Simulation summary

With a collision-limit estimate on PBE0-D3(BJ), we obtain for the gas-phase reaction WCl3(NH2)3 → WCl2(NH2)3 + Cl (remark: not checked against measurements) an upper-limit estimate of log10(k∞ / s⁻¹) at T = 200 °C of -8.1, an upper-limit estimate of log10(k∞ / s⁻¹) at T = 300 °C of -3.7 and an upper-limit estimate of log10(k∞ / s⁻¹) at T = 400 °C of -0.6.

Calculations on the bound Cl–vacancy pair, with the vacancy on the N site, in trigonal NTa2 in P-31m (lowest-energy N site, Cl coordinated to 6 Ta) with r²SCAN (remark: rough, from a coarse k-mesh) yield a relaxation volume of 11.3 Å³.